First-principles data

Mo2 Ru1 Te4 (space group P-1) was studied in DFT-LDA (remark: doubtful: it includes the strain energy of another functional's geometry), where its formation energy from the elements equals -0.25 eV/atom. Zr5NiPt2 (space group P-4m2) was studied in r²SCAN, where its formation energy from the elements equals -0.58 eV/atom. Cu1 Mg1 P1 (space group P4/nmm) was studied in DFT-LDA (remark: doubtful: it includes the strain energy of another functional's geometry), where its formation energy from the elements equals -0.38 eV/atom. Within r²SCAN, Cr1 Mo2 (space group P-3m1) is found to have a formation energy from the elements of 0.19 eV/atom. Within PET-OMat-S (machine-learned potential), LaPt2Ge (space group Pnma) is found to have a formation energy from the elements of -1.00 eV/atom. Ni2In-type Zr2Al was studied in GGA-PBEsol, where its formation energy from the elements equals -0.37 eV/atom. Within HSE, BaMgAu2 (space group R-3m) (remark: doubtful: it includes the strain energy of another functional's geometry) is found to have a formation energy from the elements of -0.65 eV/atom. Within vdW-DF2, 2H-BaNiO3 (space group P63/mmc) (remark: doubtful: it includes the strain energy of another functional's geometry) is found to have a formation energy from the elements of -1.97 eV/atom.